Crystal  Space group  System  Method  Remark  Result
triclinic Ag4Sn2S2TeSe3  P1, no. 1  -  DFT-PBEsol  -  formation energy -0.2 eV per atom
monoclinic Tl4H2SeSBr2  Pm, no. 6  -  DFT (r2SCAN)  -  density 6.516 g/cm³; mean distance to the nearest neighbour 2.426 Å; lattice constant a 6.611 Å; lattice constant b 4.741 Å; lattice constant c 9.410 Å; β of the conventional cell 109.6 °
rhombohedral CaAl2As2  R-3m, no. 166  -  DFT-PBEsol  -  bulk modulus 62 GPa
tetragonal Zr2AgCu  P4/mmm, no. 123  -  SOGGA  -  lowest optical phonon at the zone centre (negative if imaginary) 105.8 cm⁻¹
orthorhombic CoAu5  Cmmm, no. 65  -  EAM (force field)  not the ground state  volume 16 Å³ per atom
TaPdGe2  P4/nmm  -  DFT (r2SCAN)  -  density of states within about 0.2 eV of the Fermi level 0.511 states/eV per atom
tetragonal ZnSe  P42/mnm, no. 136  -  DFT-PBEsol  -  highest zone-centre vibration of the computed cell 233.0 cm⁻¹
monoclinic PtSBr2  P21/m, no. 11  +1% biaxial strain in the (100) plane  r²SCAN+rVV10  -  longest distance from Pt to its first shell of neighbours 2.502 Å; strain normal to the (100) plane -1.213 %